Calculated properties

[PET-MAD-S 1.6 (machine-learned potential)] NbBi (space group I4_1md), under biaxial strain of -1.6% in the (001) plane: volume = 22.7 Å^3/atom